DFT results

Task: estimate the TASK result for an N vacancy with added 2 F near the interface of Si3N4 on the polar faces of GaN (1.4 Å into the amorphous Si3N4 from interface 2, the N face, (000-1), of GaN against Si3N4) (remark: one site in one model; shallow levels aren't counted).
Answer: equilibrium trap charge state with the Fermi level at Ev of GaN 2 e and stable charge state for the Fermi level at the GaN conduction band minimum -1 e

Q: What does HSE06 hybrid DFT give for an N vacancy with added F near the Al₂SiO₅/GaN(0001) interface (depth 1.5 Å in the GaN, Ga-polar (0001) face against Al₂SiO₅, interface 1) (remark: one site in one model; shallow levels aren't counted; its depth differs with its charge)?
A: The equilibrium trap charge state with the Fermi level at Ev of GaN is 2 e and the stable charge state for the Fermi level at the GaN conduction band minimum is 0.00 e.

Task: estimate the HISS result for interstitial O near the Al₂O₃/GaN(0001) interface (0.0 Å into the GaN from interface 2, the N face, (000-1), of GaN against Al2O3, bonded to 3 Ga at charge +2, bonded to 3 Al at charge -2) (remark: one site in one model; shallow levels aren't counted; includes a wider rearrangement of the stack; the defect moves or rebonds away from this site; its depth differs with its charge).
Answer: equilibrium trap charge state with the Fermi level at Ev of GaN 2 e and stable charge state for the Fermi level at the GaN conduction band minimum -2 e

Q: What does HISS give for an O vacancy with added F near the SiO₂/GaN(11̄00) interface (within non-crystalline SiO₂, 0.7 Å from interface no. 1) (remark: one site in one model; shallow levels aren't counted)?
A: The equilibrium trap charge state with the Fermi level at Ev of GaN is 1 e and the stable charge state for the Fermi level at the GaN conduction band minimum is -1 e.